r2SCAN+rVV10 gives a shorted capacitor of polar (Pca21) ZrO2 (001) between Ru(0001) electrodes (8 cation planes thick, hcp Ru strained to fit the film, abrupt single-domain model, polarization counted from cubic fluorite, polarized from bottom to top, with one O moved from the film's outermost layer into the electrode at the top interface, one per 80 Å², neutral cell, planes counted from the interface that the polarization points away from) (remark: not checked against measurements; the electrode is strained by up to 5.5%) a layer-resolved defect-induced band shift vs. EF (cation layer 7) of -0.31 eV and a layer-resolved defect-induced band shift vs. EF (cation layer 8) of -0.17 eV.
r2SCAN+rVV10 predicts that a wurtzite Al0.67Sc0.33N(0001) film sandwiched between Ti-terminated TiN(111) electrodes under short-circuit conditions (8 cation planes thick, ordered alloy with zigzag chains of the rarer cation, rock-salt TiN strained to fit the film, abrupt single-domain model, polarized from bottom to top, with one added H atom in the layer of cation plane 2 from the bottom, one per 55 Å², neutral cell, planes counted from the interface that the polarization points away from) (remark: not checked against measurements; the electrode is strained by up to 5.6%) has a layer-resolved defect-induced band shift vs. EF (cation layer 7) of -0.09 eV and a layer-resolved defect-induced band shift vs. EF (cation layer 8) of -0.04 eV.
r2SCAN+rVV10 gives an MFM capacitor at V = 0 (film: Pca21 Hf0.5Zr0.5O2 (001), both electrodes: Mo (110)) (8 cation planes thick, ordered alloy, bcc Mo strained to fit the film, abrupt single-domain model, polarization counted from cubic fluorite, polarized from bottom to top, with one added O atom in the bottom electrode, one per 79 Å², neutral cell, planes counted from the interface that the polarization points away from) (remark: not checked against measurements) a layer-resolved defect-induced band shift vs. EF (cation layer 7) of -0.06 eV and a layer-resolved defect-induced band shift vs. EF (cation layer 8) of -0.03 eV.